{"compound": "SiP", "space_group": "R3m", "method": "HSE06", "computed band gap energy Eg of the free-standing monolayer [eV]": 2.11}